[r2SCAN meta-GGA] CoIrPt4Al8 intermetallic (C2/m), under biaxial strain of -2.4% in the (010) plane, other dimensions fixed: density of states within about 0.4 eV of the Fermi level = 0.160 states/eV per atom, energy relative to the unstrained cell = 24.09 meV/atom, mean in-plane stress, positive in tension = -11.49 GPa